| compound | case | functional | remark | result |
|---|---|---|---|---|
| short-circuited metal-ferroelectric-metal capacitor with (001)-oriented Pca21 Hf0.5Zr0.5O2 and RuAl(110) electrodes | 8 cation planes thick, ordered alloy, CsCl-type RuAl strained to fit the film, abrupt single-domain model, polarization counted from cubic fluorite, with 1/2 O removed and 1/2 F added for each outermost cation at its top interface, polarized away from the top interface | RPBE on r²SCAN+rVV10 geometries | the same calculation in HSE06 missed its lab check | n-type Schottky barrier with polarisation pointing away from the interface 1.34 eV; conduction-band offset from the electrode Fermi level (P toward the interface) 1.52 eV; hole Schottky barrier height with polarization pointing away from the interface 2.82 eV; hole injection barrier at the electrode to which the polarization points 2.64 eV |
| short-circuited Cu(111)/wurtzite Al0.86B0.14N(0001)/Cu(111) capacitor | thickness 8 cation planes, cation-ordered alloy (zigzag chains of the less abundant cation), fcc-Cu strained in plane to the ferroelectric, atomically sharp interfaces, monodomain | RPBE on r²SCAN+rVV10 geometries | the same calculation in HSE06 missed its lab check; the electrode is strained by up to 6.1% | n-type Schottky barrier with polarisation pointing away from the interface 3.25 eV; conduction-band offset from the electrode Fermi level (P toward the interface) 2.69 eV; hole Schottky barrier height with polarization pointing away from the interface 1.28 eV; hole injection barrier at the electrode to which the polarization points 1.84 eV |
| a shorted capacitor of wurtzite Al0.67Sc0.33N (0001) between Ti-ended TiN(111) electrodes | 8 cation planes thick, ordered alloy with zigzag chains of the rarer cation, rock-salt TiN strained to fit the film, abrupt single-domain model, with 1 N removed and 1 O added for each outermost cation at its top interface, polarized away from the top interface | HSE06 band edges on the r²SCAN+rVV10 line-up | this method missed its lab check; the electrode is strained by up to 5.6% | n-type Schottky barrier with polarisation pointing away from the interface 1.42 eV; conduction-band offset from the electrode Fermi level (P toward the interface) 2.11 eV; hole Schottky barrier height with polarization pointing away from the interface 2.90 eV; hole injection barrier at the electrode to which the polarization points 2.20 eV |
| short-circuited HfN(111)/wz-Zn0.67Mg0.33O(0001)/HfN(111) heterostructure with each electrode terminated by its N plane | monodomain ordered-alloy ferroelectric (zigzag minority-cation chains) 8 cation layers thick, B1 HfN constrained to its in-plane lattice, abrupt interfaces | HSE06 band edges on the r²SCAN+rVV10 line-up | this method missed its lab check; an electrode reconstructed; a band edge is near the Fermi level in r2SCAN+rVV10, so carriers may spill into the film | n-type Schottky barrier with polarisation pointing away from the interface 1.16 eV; conduction-band offset from the electrode Fermi level (P toward the interface) 0.48 eV; hole Schottky barrier height with polarization pointing away from the interface 2.31 eV; hole injection barrier at the electrode to which the polarization points 2.99 eV |
| Pca2_1 Hf0.5Zr0.5O2(111) ferroelectric capacitor with Ir(111) electrodes under short-circuit boundary conditions | 6 cation planes thick, ordered alloy, fcc Ir strained to fit the film, abrupt single-domain model, polarization counted from cubic fluorite, with 1/2 H added for each outermost cation at its top interface, polarized toward the top interface | PBEsol with a finer k-mesh on r²SCAN+rVV10 geometries | the same calculation in HSE06 missed its lab check | n-type Schottky barrier with polarisation pointing away from the interface 1.81 eV; conduction-band offset from the electrode Fermi level (P toward the interface) 1.72 eV; hole Schottky barrier height with polarization pointing away from the interface 2.22 eV; hole injection barrier at the electrode to which the polarization points 2.32 eV |
| a shorted capacitor of polar (Pca21) Hf0.5Zr0.5O2 (001) between O-ended RuO2(100) electrodes | 8 cation planes thick, ordered alloy, rutile RuO2 strained to fit the film, abrupt single-domain model, polarization counted from cubic fluorite, with 1/2 O added for each outermost cation at its top interface, polarized toward the top interface | spin-polarized r²SCAN+rVV10 on geometries relaxed without spin | the same calculation in HSE06 missed its lab check | n-type Schottky barrier with polarisation pointing away from the interface 3.70 eV; conduction-band offset from the electrode Fermi level (P toward the interface) 4.12 eV; hole Schottky barrier height with polarization pointing away from the interface 0.95 eV; hole injection barrier at the electrode to which the polarization points 0.53 eV |
| ferroelectric o-phase (Pca21) Hf0.5Zr0.5O2 (001) layer between two grounded Ti-terminated TiN (111) contacts | 8 cation planes thick, ordered alloy, rock-salt TiN strained to fit the film, abrupt single-domain model, polarization counted from cubic fluorite, with Nb in place of all the outermost cations and 1/2 O added for each outermost cation at its top interface, polarized away from the top interface | PBEsol on r²SCAN+rVV10 geometries | the same calculation in HSE06 missed its lab check; the film became distorted at an interface | n-type Schottky barrier with polarisation pointing away from the interface 1.43 eV; conduction-band offset from the electrode Fermi level (P toward the interface) 0.25 eV; hole Schottky barrier height with polarization pointing away from the interface 2.58 eV; hole injection barrier at the electrode to which the polarization points 3.75 eV |
| a shorted capacitor of polar (Pca21) ZrO2 (001) between N-ended WN(0001) electrodes | 8 cation planes thick, NiAs-type WN strained to fit the film, abrupt single-domain model, polarization counted from cubic fluorite | r²SCAN+rVV10 | the same calculation in HSE06 missed its lab check; the electrode is strained by up to 6.8%; an electrode reconstructed | n-type Schottky barrier with polarisation pointing away from the interface 1.17 eV; hole injection barrier at the electrode to which the polarization points 1.18 eV |
| shorted FeCAP made of (001)-oriented Pca21 Hf0.5Zr0.5O2 and Mo(110) electrodes | 8 cation planes thick, ordered alloy, bcc Mo strained to fit the film, abrupt single-domain model, polarization counted from cubic fluorite, with Zr in place of all the outermost cations at its top interface, polarized toward the top interface | HSE06 band edges on the r²SCAN+rVV10 line-up | this method missed its lab check | n-type Schottky barrier with polarisation pointing away from the interface 2.09 eV; conduction-band offset from the electrode Fermi level (P toward the interface) 2.59 eV; hole Schottky barrier height with polarization pointing away from the interface 3.69 eV; hole injection barrier at the electrode to which the polarization points 3.19 eV |
| shorted FeCAP made of (111)-oriented Pca21 ZrO2 and Ru(0001) electrodes | 6 cation planes thick, hcp Ru strained to fit the film, abrupt single-domain model, polarization counted from cubic fluorite, with 1/2 N added for each outermost cation at its top interface, polarized toward the top interface | TASK on r²SCAN+rVV10 geometries | the same calculation in HSE06 missed its lab check | n-type Schottky barrier with polarisation pointing away from the interface 2.03 eV; conduction-band offset from the electrode Fermi level (P toward the interface) 2.40 eV; hole Schottky barrier height with polarization pointing away from the interface 3.08 eV; hole injection barrier at the electrode to which the polarization points 2.70 eV |
| a shorted capacitor of wurtzite Al0.67Sc0.33N (0001) between Mo(110) electrodes | 8 cation planes thick, ordered alloy with zigzag chains of the rarer cation, bcc Mo strained to fit the film, abrupt single-domain model, with 1 N removed and 1 O added for each outermost cation at its top interface, polarized away from the top interface | PBEsol on r²SCAN+rVV10 geometries | the same calculation in HSE06 missed its lab check | n-type Schottky barrier with polarisation pointing away from the interface 0.77 eV; conduction-band offset from the electrode Fermi level (P toward the interface) 1.20 eV; hole Schottky barrier height with polarization pointing away from the interface 2.15 eV; hole injection barrier at the electrode to which the polarization points 1.72 eV |
| short-circuited Pt(111)/wurtzite Al0.67Sc0.33N(0001)/Pt(111) capacitor | N = 8 cation planes, ordered alloy, minority cation in zigzag chains, fcc Pt strained to the film, abrupt monodomain model, Ta monolayer substituted for the interfacial electrode plane at the top, polarization directed at the top interface | TASK on r²SCAN+rVV10 geometries | the same calculation in HSE06 missed its lab check; an electrode reconstructed | n-type Schottky barrier with polarisation pointing away from the interface 2.36 eV; conduction-band offset from the electrode Fermi level (P toward the interface) 2.20 eV; hole Schottky barrier height with polarization pointing away from the interface 1.58 eV; hole injection barrier at the electrode to which the polarization points 1.74 eV |